Crystal, Symmetry, Case, Theory, Result
vacancy-ordered double perovskite Rb₂PdBr₆, -, "(331) facet, terminated by 2 Br (out of RbBr₃) over RbBr (out of RbBr₃) and Pd", r²SCAN+rVV10, vertical relaxation of surface bromine (negative towards the centre of the slab) -0.04 Å
Bi₃TaO₇, P-1, interstitial Ta, DD-RSH-CAM, transition level (4+/5+) above E_v 2.86 eV; transition level (4+/5+) below E_c 1.44 eV; transition level (+/4+) above E_v 2.96 eV; transition level (+/4+) below E_c 1.34 eV
Sr₂BiV₃O₁₁, P-1, "F on the O site, 2i site at (0.08, 0.26, 0.97)", r²SCAN with HSE06 band edges, ZPL (h⁺ capture at q = 0) 2.88 eV; structural relaxation energy after a defect of charge 0 captures a hole 1.25 eV; mean energy of the phonons coupled to hole capture by a centre of charge 0 65 meV; lower-bound estimate of the Huang–Rhys parameter S for hole trapping in charge state 0 19.3; classical activation barrier to radiationless hole capture at a centre of charge 0 0.53 eV; photoluminescence peak energy for radiative recombination of a valence-band hole with the defect in charge state 0 1.63 eV
Tm2O2S, P-3m1, "neutral S vacancy, S-rich", r2SCAN meta-GGA, unrelaxed defect formation energy 5.17 eV; change in the non-4f part of the net moment 0.0 μB